Simulation summary

When Ni₂MoHfGe₄ [#99] is calculated with r2SCAN, the calculated band gap is 0.00 eV.

We ran TASK on W₂Pd₂TiHf [#44] and found that its calculated band gap is 0.00 eV.

We ran HSE06 on NbSi₂C₃ [#119] and found that its calculated band gap is 0.00 eV.

When CdZn₂Mn₆V₃ [#65] is calculated with PBEsol (remark: doubtful), the calculated band gap is 0.00 eV.

We ran HISS on TaSc₂AsO₈ [#65] and found that its calculated band gap is 3.94 eV.

When BaSrIrGa [R3m] is calculated with HSEsol, the calculated band gap is 0.00 eV.

We ran HSE06 on AlAuSiSe₄ [#82] and found that its calculated band gap is 2.23 eV.

We ran B1WC on monocalcium aluminate [#11] and found that its calculated band gap is 6.65 eV.

When Hf₂ZrS₃Se₃ [#156] is calculated with HSE06+D3(BJ), the calculated band gap is 1.08 eV.

When AlRuBiLaO₆ [#146] (pressure: 3 GPa) is calculated with BEEF-vdW, the calculated band gap is 0.00 eV.

We ran r2SCAN on VYOSe₂ [#12] (pressure: 5 GPa) and found that its calculated band gap is 0.00 eV.

We ran HSE06 on Ba₂SeH₂ [#139] (under biaxial strain of -1% in the (100) plane) and found that its calculated band gap is 2.93 eV.